DFT results

According to optB88-vdW//r2SCAN+rVV10, the reaction O-H* + Mo(NtBu)2(NMe2)2 → O-Mo(NtBu)2(NMe2)* + HNMe2 (Mo(NtBu)2(NMe2)2 = bis(tert-butylimido)bis(dimethylamido)molybdenum) at a full inhibitor layer of bis(dimethylamino)dimethylsilane (bound by SiMe2(NMe2)2 + H* → SiC4H12N* + C2H7N; 2.1 per nm²) on amorphous SiO2 with 4.1 OH per nm² (1.45 nm² cell) (remark: not checked against measurements; from a constrained structure, not a true saddle; one patch of a glass that a learned potential made; the slab has a lower form) has a transition-state energy (relative to the separated reactants) of -0.17 eV and an activation barrier (from the adsorbed state) of 0.97 eV.

According to optB88-vdW//r2SCAN+rVV10, the reaction Mo(PhEt)2 → C16H19Mo* + H* (by C-H scission; Mo(PhEt)2 = bis(ethylbenzene)molybdenum) at a full inhibitor layer of pyridine (bound by pyridine → C5H4N* + ½ H2; 4.7 per nm²), less one molecule per cell, on bare W(110) (1.48 nm² cell) (remark: not checked against measurements; a spectator ligand has slipped on or left its metal; a structure isn't fully relaxed; other bonds change too; the inhibitors move aside, over an unknown barrier) has a transition-state energy (relative to the separated reactants) of 0.08 eV, a shift of the transition-state energy by the inhibitor (inhibited less uninhibited surface, each at its best site) of 2.96 eV and a reaction energy (from the separated reactants to the adsorbed products) of -0.74 eV.

According to optB88-vdW//r2SCAN+rVV10, the reaction Hf(NEtMe)4 → C12H31HfN4* + H* (by C-H scission; Hf(NEtMe)4 = tetrakis(ethylmethylamido)hafnium) at a full inhibitor layer of aniline (bound by aniline → C6H6N* + ½ H2; 1.9 per nm²) on clean Ru(0001) surface (A = 1.57 nm² per cell) (remark: not checked against measurements) has a transition-state energy (relative to the separated reactants) of -0.34 eV, an activation barrier (from the adsorbed state) of 1.02 eV, a shift of the transition-state energy by the inhibitor (inhibited less uninhibited surface, each at its best site) of 2.28 eV and a reaction energy (from the separated reactants to the adsorbed products) of -0.83 eV.

At the r2SCAN+rVV10 level, the reaction Ru(PhEt)(Et-chd) → Ru(PhEt)* + Et-chd (Ru(PhEt)(Et-chd) = (1-ethyl-1,4-cyclohexadiene)(ethylbenzene)ruthenium) on amorphous Si3N4 with 4.3 NH2 and 4.3 NH per nm² (1.16 nm² cell) (remark: this method missed its lab check on barriers; a lower path may exist; an approximate top, which may be no true saddle; its edge-sharing tetrahedra may be unusually reactive; one patch of a glass that a learned potential made; the slab has a lower form) shows a transition-state energy (relative to the separated reactants) of 1.08 eV.

At the optB88-vdW//r2SCAN+rVV10 level, the reaction O-H* + SiH3Cl → O-SiH3* + HCl on amorphous Al2O3 with 7.2 OH per nm² (1.11 nm² cell) (remark: r2SCAN+rVV10 missed its lab check on barriers; a higher saddle may lie on the way; one patch of a glass that a learned potential made; other bonds change too; the saddle may be that of another motion; the slab has a lower form) shows a transition-state energy (relative to the separated reactants) of -0.32 eV.

According to r2SCAN+rVV10, the reaction MoOCl4 → MoCl4* + O* at a full inhibitor layer of butanal (bound by butanal → C4H7O* + ½ H2; 5.9 per nm²) on clean Mo(110) surface (A = 1.54 nm² per cell) (remark: not checked against measurements; an unconfirmed saddle; its electronic state is in doubt) has a transition-state energy (relative to the separated reactants) of -0.19 eV and a shift of the transition-state energy by the inhibitor (inhibited less uninhibited surface, each at its best site) of 6.09 eV.

According to ωB97M-V//r2SCAN+rVV10, the reaction [C4H9S]* + Hf(NEtMe)4 → NEtMe* + [C4H9S]Hf(NEtMe)3 (Hf(NEtMe)4 = tetrakis(ethylmethylamido)hafnium) at a full inhibitor layer of butanethiol (bound by BuSH + OH* → C4H9S* + H2O; 3.3 per nm²), less one molecule per cell, on amorphous HfO2 with 6.7 OH per nm² (1.19 nm² cell) (remark: not checked against measurements; an unconfirmed saddle; one patch of a glass that a learned potential made) has a transition-state energy (relative to the separated reactants) of 0.19 eV and an activation barrier (from the adsorbed state) of 1.51 eV.

According to r2SCAN+rVV10, the reaction [C4H3S]* + Ru(tmm)(CO)3 → [C4H3S]Ru(tmm)(CO)2* + CO (Ru(tmm)(CO)3 = tricarbonyl(trimethylenemethane)ruthenium) at a full inhibitor layer of thiophene (bound by thiophene → C4H3S* + ½ H2; 3.9 per nm²) on clean TiN (100) facet (A = 1.78 nm² per cell) (remark: not checked against measurements) has a transition-state energy (relative to the separated reactants) of 1.07 eV, an activation barrier (from the adsorbed state) of 1.88 eV, a reaction energy (from the separated reactants to the adsorbed products) of 0.68 eV and a reaction energy (from the separated reactants to the separated products) of 0.72 eV.